First-principles data

Task: estimate the r2SCAN result for monoclinic Sr2MgAlN3 (P2_1/c).
Answer: average volume per atom 14.9 Å3/atom

Q: What does r2SCAN give for hexagonal YCo (P6_3/mmc)?
A: The average volume per atom is 20.9 Å3/atom.